When H2O adsorbed on hydroxylated monoclinic HfO2(-111), with 2.3 terminal OH and 2.3 bridging OH per nm² (coverage 0.76 per nm², intact) is calculated with r2SCAN+rVV10, the net Bader charge on the adsorbate is 0.01 e and the vacuum level shift on adsorption is -0.16 eV.
When the cyclo-BBB adsorption structure on Ru(0001) is calculated with rev-vdW-DF2 (remark: some starts fell apart, so it may be short-lived), the net Bader charge on the adsorbate is -0.24 e, the work function change on adsorption (one adsorbate per 1.02 nm²) is -0.03 eV and the highest harmonic wavenumber of the adsorbate is 778 cm-1.
We ran rev-vdW-DF2 on OH adsorbed on Mo(110) with a precoverage of 2.7 CH2CHCH2 nm⁻² (1.12 nm² cell) and found that its net Bader charge on the adsorbate is -0.66 e, its work function change on adsorption is -0.28 eV and its highest harmonic wavenumber of the adsorbate is 3590 cm-1.
When SiH2 adsorbed on Co/Si-terminated CoSi(100) is calculated with rev-vdW-DF2, the net Bader charge on the adsorbate is 0.16 e, the work function change on adsorption (one adsorbate per 1.17 nm²) is -0.12 eV and the highest harmonic wavenumber of the adsorbate is 2161 cm-1.